When the transition state (TS) of CuI + N$_2$O → CuOI + N$_2$, a gas-phase oxygen transfer (2-step triplet route, step 1) is calculated with ωB97X-D3(BJ), the interatomic distance R(N-O) for the bond cleaved during the reaction is 1.24 Å, the Mayer bond order of the N–O bond broken in the reaction is 1.49, the Cu–O distance (bond formed in the reaction) is 2.68 Å and the Cu-O MBO (bond formed on reaction) is 0.21.

When the transition state of the oxygen-transfer reaction RuCl4 + N2O → RuOCl4 + N2 in the gas phase (singlet PES) is calculated with ωB97X-D3(BJ) (remark: spin-contaminated), the length of the breaking N–O bond is 1.64 Å, the MBO(N–O) for the breaking bond is 0.48, the length of the developing ruthenium–oxygen bond is 1.85 Å and the Mayer bond order of the forming Ru-O bond is 0.99.